Simulation summary

## zinc tantalum vanadium oxide ZnTaVO6 (space group P1), ε_biax = +3% in the (001) plane, all other strains zero
GGA-PBEsol results
lowest optical phonon at the zone centre (negative if imaginary): 59.67 cm⁻¹
mean electronic relative permittivity: 3.887
long-wavelength refractive index (mean over directions): 1.972